Computed values

PBEsol on HSE06 geometries predicts that In on Hf's site next to Y on Hf's site in monoclinic HfO2 [P21/c] (charge -1, spin 1/2, about C1 symmetry) (remark: this charge is never the stable one) has a net spin on all the Hf atoms of -0.03 electrons, a net spin on all the In atoms of 0.00 electrons, a net spin on all the O atoms of 1.03 electrons and a net spin on all the Y atoms of 0.00 electrons.
PBE0-D3(BJ) on r2SCAN+rVV10 geometries predicts that the reaction Si-O + HBr → Si-Br + H-O of one molecule with one Si-O bond in a-SiOCN containing 11 at.% H (Si40O40N18C10H14 cell) (for one 1.63 Å Si–O bond chosen for its low-energy transition state, attacked Si coordinated by 4 O, leaving O by 2 Si, Si–O–Si angle 144°) (remark: the same calculation in r2SCAN+rVV10 missed its lab check on reaction energies; the glass is a bond-switching model) has a reaction energy (from the free gas and the empty glass, negative if favourable) of -0.22 eV.
r2SCAN ΔSCF on r2SCAN+rVV10 geometries predicts that a C atom (bonded to 3 H and O) of intact adsorbed MeOH on clean (0001) surface of hexagonal La2O3 (at a coverage of 0.83/nm²) (remark: not checked against measurements; at best metastable, as a reacted form is lower; a little less sure, as it converged slowly) has a core-level C 1s binding-energy shift (relative to C bonded to 3 H and O in gaseous MeOH) of -1.36 eV and a final-state (screening) part of the C 1s shift (relative to C bonded to 3 H and O in gaseous MeOH) of -1.42 eV.
r2SCAN with a full core hole predicts that an O atom (neighbours In at 1.99 Å (which has 4 O), In at 2.12 Å (5 O), In at 2.13 Å (6 O)) in amorphous mixed oxide of indium, gallium and zinc in the atomic proportions 3:1:1 (defect-free quenched configuration #6, spectral broadening 1 eV, measured ZnO peak used as the energy calibration standard) (remark: not checked against measurements; a learned potential made the glass) has a peak cross-section of the O K-edge absorption (1st of 3 peaks) of 0.95 Mb, a peak cross-section of the O K-edge absorption (2nd of 3 peaks) of 0.81 Mb and a peak cross-section of the O K-edge absorption (3rd of 3 peaks) of 0.46 Mb.
r2SCAN+rVV10 predicts that the band of the O-H stretch of weakly hydrogen-bonded OH bonded to Si (3 modes per cell) at the reacting site after the step O-H* + HfCl4 → O-HfCl3* + HCl on 4H-SiC(0001) surface with each topmost Si atom terminated by one OH group (1.0 nm² surface cell) (remark: an idealized termination; the product may have lower forms; rough for a hydrogen-bonded group) has an anharmonic wavenumber (Morse estimate) of 3495 cm-1.
transition-state theory on RPBE with r2SCAN+rVV10's prefactor predicts that a single Ga atom adsorbed on Cu(100) (remark: the same calculation in r2SCAN+rVV10 missed its lab check on barriers) has a rate per path of hopping in the easiest direction (25 °C) of 1.5e+07 s⁻¹, a rate per path of hopping in the easiest direction (100 °C) of 1.9e+08 s⁻¹, a rate per path of hopping in the easiest direction (250 °C) of 3.3e+09 s⁻¹ and a rate per path of hopping in the easiest direction (400 °C) of 1.6e+10 s⁻¹.
rev-vdW-DF2 predicts that the reaction Ru(cymene)(chd)* → Ru(cyclo[CH2CHCHCHCHCH])(cymene)* + H* on Ru(0001) precovered with 7.5 O per nm² (1.59 nm² cell, chd: 1,3-cyclohexadiene, cymene: p-cymene) (remark: this method missed its lab check on clean surfaces' barriers; it binds differently on the clean surface) has an energy of the transition state less that on the clean surface, both relative to the gas of 0.31 eV.
PBE0-D3(BJ) on r2SCAN+rVV10 geometries predicts that the reaction Hf-O + H2 → Hf-H + H-O of one molecule with one Hf-O bond in HfAl2O5 with an amorphous structure (for one 1.93 Å Hf–O bond chosen for its low-energy transition state, attacked Hf coordinated by 7 O, leaving O by 2 Hf, Hf–O–Hf angle 150°) (remark: a learned potential made the glass; the attacked bond doesn't fully break) has a calculated gap of the cell at Γ (at the transition state) of 5.92 eV and a calculated gap of the cell at Γ (in the product) of 5.40 eV.